DFT results

Crystal & Space group & System & Method & Result \\
\hline
Sr₃SiO & Imma & - & r²SCAN & harmonic mean of the directional hole effective masses 0.137 m0; maximum phonon frequency at Γ (simulation cell) 352.7 1/cm \\
Ga₃AlNAs₃ & Amm2 & - & r2SCAN+SOC & theoretical energy band gap 0.00 eV \\
Nb₂CuAl & I4/mmm & - & PBEsol & ρ × λ (directional average) 10.37 10⁻¹⁶ Ω m²; ρλ perpendicular to the c-axis 8.033 10⁻¹⁶ Ω m²; c-axis resistivity scaling figure of merit (ρ0λ) 24.76 10⁻¹⁶ Ω m²; ν_VRH 0.351 \\
ordered Ga₀.₅Al₀.₅N & P4/nmm & shear strain of +3% between the [110] and [001] directions & r²SCAN & average nearest-neighbour interatomic distance 2.025 Å; minimum distance from Al to its nearest neighbors 1.993 Å; d_max from Al to its first coordination shell 2.069 Å \\
Pb₆S₅Te & C2/m & - & rev-vdW-DF2 & Debye temperature (elastic) 208.3 K \\
Tl₃InP₂Sb₂ & C2 & constrained to the Tl₃InP₂Bi₂ lattice & r²SCAN & average nearest-neighbour interatomic distance 2.705 Å; average distance from the Sb site to its 4 nearest neighbors 2.909 Å \\
TaInO2 & R-3m & - & PBEsol & bulk modulus B0 63 GPa \\
MnGeO₃ ilmenite & - & - & vdW-DF2 & theoretical energy band gap 0.54 eV \\